Simulation summary

Within r²SCAN+rVV10, a random alloy of CdS0.364Se0.636 (P63mc) is found to have a mixing energy per atom (ΔE_mix) of 3.6 meV per atom, an interaction parameter of mixing Ω_mix of 0.031 eV per shared site, a crystallographic density D_x of 5.34 g/cm3 and a volume expansion relative to Vegard's rule of -0.1 %.